| compound | system | theory | remark | shortest cell edge in the pseudocubic setting [Å] | intermediate-length cell edge in the pseudocubic setting [Å] | largest pseudocubic lattice parameter [Å] |
|---|---|---|---|---|---|---|
| P42/nmc ZrO$_2$ containing 6.25 cation% La, 3.12 cation% Ti and compensating vacancies on 1.56% of O sites | stress-free, one quasi-random Zr29La2TiO63 cell | HSE06 | not checked against measurements; the tetragonal cell is distorted, and is tetragonal only on average | 5.114 | 5.122 | 5.205 |
| polar orthorhombic (Pca21) Hf0.5Zr0.5O2 with Ca on 3.12% of the cation sites and compensating vacancies on 1.56% of the O sites | clamped to the polar phase's (001) plane at +2% biaxial strain, in its own lowest orientation, one quasi-random Zr16Hf15CaO63 cell | r2SCAN | not checked against measurements | 5.003 | 5.157 | 5.374 |
| antimony-doped HfO$_2$, antipolar orthorhombic phase (Pbca), 18.8% of cation sites doped, 4.69% of oxygen sites vacant as compensation | stress-free, one quasi-random Hf26Sb6O61 cell | PBEsol | not checked against measurements; a more distorted form of the stress-free antipolar phase is lower | 5.034 | 5.119 | 5.269 |
| tetragonal (P42/nmc) Hf0.5Zr0.5O2 with Gd on 6.25% of the cation sites and compensating vacancies on 1.56% of the O sites | clamped to the polar phase's (111) plane at 0% biaxial strain, in its own lowest orientation, one quasi-random Hf15Zr15Gd2O63 cell | PBEsol | not checked against measurements; the tetragonal cell is distorted, and is tetragonal only on average | 5.098 | 5.115 | 5.150 |
| HfO$_2$:Sn (non-polar orthorhombic, Pbcn) with Sn at 6.25% of cation sites and 1.56% uncompensated vacancies on the O sites | stress-free, one quasi-random Hf30Sn2O63 cell | r²SCAN+rVV10 | not checked against measurements | 4.901 | 5.199 | 5.701 |
| polar orthorhombic (Pca21) HfO2 with Ba on 3.12% of the cation sites and compensating vacancies on 1.56% of the O sites | clamped to the polar phase's (111) plane at +3% biaxial strain, in its own lowest orientation, one quasi-random Hf31BaO63 cell | PBEsol | not checked against measurements | 5.086 | 5.115 | 5.322 |
| tetragonal P42/nmc HfO$_2$ with Zr substituting 25% of the cations | stress-free, one quasi-random Hf24Zr8O64 cell | PBEsol | - | 5.051 | 5.051 | 5.170 |
| t-Hf$_{0.5}$Zr$_{0.5}$O$_2$ (space group P42/nmc) with 6.25% Al on cation sites, 1.56% compensating V_O and 1.56% uncompensated V_O, each per O site | stress-free, one quasi-random Hf15Zr15Al2O62 cell | HSE06 | not checked against measurements; the tetragonal cell is distorted, and is tetragonal only on average | 5.052 | 5.053 | 5.181 |
| tetragonal (P42/nmc) HfO2 with Y on 6.25% of the cation sites and compensating vacancies on 1.56% of the O sites | clamped to the polar phase's (111) plane at -3% biaxial strain, in its own lowest orientation, one quasi-random Hf30Y2O63 cell | PBEsol | not checked against measurements; the tetragonal cell is distorted, and is tetragonal only on average | 5.116 | 5.133 | 5.252 |
| tetragonal (P42/nmc) ZrO2 with La on 6.25% of the cation sites and compensating vacancies on 1.56% of the O sites | clamped to the polar phase's (111) plane at -1% biaxial strain, in its own lowest orientation, one quasi-random Zr30La2O63 cell | LDA | not checked against measurements | 5.063 | 5.065 | 5.143 |
| antipolar orthorhombic (Pbca) HfO2 with La on 12.5% of the cation sites and Ta on 12.5% of the cation sites | stress-free, one quasi-random Hf24La4Ta4O64 cell | r2SCAN | not checked against measurements | 5.078 | 5.135 | 5.274 |
| P42/nmc tetragonal ZrO$_2$, Ba on 3.12% of cation sites, compensating O vacancies on 1.56% of O sites | clamped to the polar phase's (001) plane at 0% biaxial strain, in its own lowest orientation, one quasi-random Zr31BaO63 cell | r2SCAN | not checked against measurements; the tetragonal cell has distorted in this method | 5.074 | 5.132 | 5.308 |
| P42/nmc HfO$_2$ containing 4.69% uncompensated V_O per O site | stress-free, Hf32O61 cell | r2SCAN | not checked against measurements; the tetragonal cell has distorted in this method | 5.056 | 5.059 | 5.188 |
| antipolar orthorhombic (Pbca) HfO2 with Al on 6.25% of the cation sites and compensating vacancies on 1.56% of the O sites | clamped to the polar phase's (111) plane at -1% biaxial strain, in its own lowest orientation, one quasi-random Hf30Al2O63 cell | r²SCAN+rVV10 | not checked against measurements | 4.960 | 5.006 | 5.177 |
| orthorhombic antipolar ZrO$_2$ (space group No. 61, Pbca) containing tellurium on 12.5% of its cation sites | stress-free, one quasi-random Zr28Te4O64 cell | PBEsol | not checked against measurements | 5.061 | 5.105 | 5.281 |
| titanium-doped ZrO$_2$, monoclinic P21/c polymorph, 6.25% cation-site doping | clamped to the polar phase's (001) plane at +1% biaxial strain, in its own lowest orientation, one quasi-random Zr30Ti2O64 cell | LDA | not checked against measurements | 5.045 | 5.176 | 5.253 |
| polar orthorhombic (Pca21) ZrO$_2$ with Si on 6.25% of the cation sites | clamped to the polar phase's (111) plane at +1% biaxial strain, in its own lowest orientation, one quasi-random Zr30Si2O64 cell | LDA | not checked against measurements; the best-oriented polar phase is strongly distorted | 5.017 | 5.028 | 5.236 |
| tetragonal (P42/nmc) ZrO2 with Sc on 6.25% of the cation sites and compensating vacancies on 1.56% of the O sites | clamped to the polar phase's (001) plane at -3% biaxial strain, in its own lowest orientation, one quasi-random Zr30Sc2O63 cell | LDA | not checked against measurements | 4.865 | 5.045 | 5.131 |
| iron-doped HfO$_2$, antipolar orthorhombic phase (Pbca), 6.25% of cation sites doped, 1.56% of oxygen sites vacant as compensation | stress-free, one quasi-random Hf30Fe2O63 cell | r2SCAN | not checked against measurements | 5.001 | 5.065 | 5.212 |
| monoclinic (P21/c) Hf$_{0.5}$Zr$_{0.5}$O$_2$ with Al on 12.5% and Si on 6.25% of cation sites and compensating vacancies on 3.12% of O sites | stress-free, one quasi-random Hf13Zr13Al4Si2O62 cell | LDA | not checked against measurements | 5.038 | 5.075 | 5.254 |
| strontium-doped HfO$_2$, antipolar orthorhombic phase (Pbca), 3.12% of cation sites doped, 1.56% of oxygen sites vacant as compensation | clamped to the polar phase's (001) plane at -2% biaxial strain, in its own lowest orientation, one quasi-random Hf31SrO63 cell | LDA | not checked against measurements | 4.882 | 5.089 | 5.198 |
| monoclinic (P21/c) HfO$_2$ with Al on 12.5% and Ge on 6.25% of cation sites and compensating vacancies on 3.12% of O sites | stress-free, one quasi-random Hf26Al4Ge2O62 cell | r2SCAN | not checked against measurements | 5.080 | 5.091 | 5.279 |
| titanium-doped ZrO$_2$, monoclinic P21/c polymorph, 12.5% cation-site doping | clamped to the polar phase's (001) plane at -2% biaxial strain, in its own lowest orientation, one quasi-random Zr28Ti4O64 cell | PBEsol | not checked against measurements | 4.907 | 5.136 | 5.328 |
| antipolar orthorhombic (Pbca) ZrO2 with Ge on 6.25% of the cation sites and uncompensated vacancies on 1.56% of the O sites | stress-free, one quasi-random Zr30Ge2O63 cell | r²SCAN+rVV10 | not checked against measurements | 5.029 | 5.085 | 5.248 |